compound, space group, method, result
Cs2Pd2Au, R-3m, r2SCAN+rVV10, magnetization 0.015 T; P(EF) 16 %
Cs₂Ni₃PuF₁₂, C2/m, r2SCAN+U, magnetization 0.078 T
Sc₂CoZn₃, R3̄m, DFT (r2SCAN), magnetization 0.091 T; P(EF) 5 %
SrLaBi, I4/mmm, r2SCAN+rVV10, magnetization 0.070 T; P(EF) 26 %
Ti₂CrCo, P4/mmm, DFT (r2SCAN), magnetization 0.29 T; P(EF) -39 %
LaYAgZn, P4mm, DFT (r2SCAN), magnetization 0.021 T; P(EF) -10 %
VCo2Rh, P4/mmm, DFT (r2SCAN), magnetization 0.44 T; P(EF) -89 %
CrMnIr₄Ga₂, P4/mmm, DFT (r2SCAN), magnetization 0.63 T; P(EF) 96 %
Ti₂Ir₃Sn₂, R3m, DFT (r2SCAN), magnetization 0.096 T; P(EF) 97 %
Na₉U₃Si₄O₂₀F₂, P2/m, r2SCAN+U, magnetization 0.023 T
Fe₂Ni, Pnma, DFT (r2SCAN), magnetization 2.14 T; P(EF) -57 %
Cs₁₃Nb₂In₆As₁₀, P1̄, r2SCAN+rVV10, magnetization 0.010 T
Fe2RhCu, Cmmm, DFT (r2SCAN), magnetization 1.58 T; P(EF) -50 %
spinel MgCr₂S₄, -, DFT (r2SCAN), magnetization 0.53 T
Pd7Ag3, C2/m, DFT (r2SCAN), magnetization 0.065 T; P(EF) -13 %
Sc₃Ni₈Au, R3m, DFT (r2SCAN), magnetization 0.054 T; P(EF) -15 %
AgNiBr₄, P2/m, r2SCAN+U+rVV10, magnetization 0.23 T; P(EF) -87 %
Ba₅InAl₅, P6̄m2, DFT (r2SCAN), magnetization 0.028 T; P(EF) -11 %
K₃Cr₂VTe₆, C2/m, r2SCAN+rVV10, magnetization 0.27 T; P(EF) 91 %
Fe₂OsBr₈, C2/m, r2SCAN+U+rVV10, magnetization 0.22 T
VCoNiGa, I-4m2, DFT (r2SCAN), magnetization 0.72 T; P(EF) 86 %
CoPt₂, Cmcm, DFT (r2SCAN), magnetization 0.80 T; P(EF) -67 %
Ni₂AuZn, P4/mmm, DFT (r2SCAN), magnetization 0.16 T; P(EF) -75 %
V₆MnAl, Pm3̄, DFT (r2SCAN), magnetization 0.011 T; P(EF) -5 %
Ba₇CaIr₂O₁₂, R32, DFT (r2SCAN), magnetization 0.063 T
Fe5Co, P-3m1, DFT (r2SCAN), magnetization 2.53 T; P(EF) -61 %
YTaFe₂, P4/mmm, DFT (r2SCAN), magnetization 0.60 T; P(EF) -34 %
Sc₆Mg₂Fe, Amm2, DFT (r2SCAN), magnetization 0.011 T; P(EF) 13 %
MnFe₅, Cm, DFT (r2SCAN), magnetization 2.73 T; P(EF) -58 %
Rb3Rh2O6, R-3, DFT (r2SCAN), magnetization 0.18 T; P(EF) -99 %
AgNpBr4, P2/m, r2SCAN+rVV10, magnetization 0.25 T
Co4Ni7Ir, P-1, DFT (r2SCAN), magnetization 1.17 T; P(EF) -61 %